First-principles data

rutile TiO2, substitutional vanadium on the titanium site, charge 0, spin 1/2, about C2v symmetry, nucleus: V with 6 O at 1.73 to 2.16 Å, part of the defect and with the most spin / hybrid DFT (HSE06) (remark: transition-metal guests' couplings missed their lab check; its structure isn't quite that of the measured centre; the orbital term is left out, and may be large) / weakest principal component of the vanadium-51 hyperfine coupling 20.3 MHz / intermediate-magnitude principal value of the ⁵¹V hyperfine tensor -23.6 MHz / ⁵¹V principal hyperfine parameter Aii of greatest magnitude -330 MHz / ⁵¹V isotropic HFCC (core polarisation only) -251 MHz
4H-SiC [P63mc], substitutional phosphorus on the silicon site adjacent to substitutional vanadium on the silicon site, 4H polytype, charge +1, spin 1/2, on the quasi-cubic site of Si and the quasi-cubic site of Si, about C1 symmetry, nucleus: V with 4 C at 1.95 to 2.00 Å, part of the defect and with the most spin / hybrid DFT (HSE06) (remark: transition-metal guests' couplings missed their lab check; the orbital term is left out, and may be large) / weakest principal component of the vanadium-51 hyperfine coupling -54.3 MHz / intermediate-magnitude principal value of the ⁵¹V hyperfine tensor 96.1 MHz / ⁵¹V principal hyperfine parameter Aii of greatest magnitude -225 MHz / ⁵¹V isotropic HFCC (core polarisation only) -251 MHz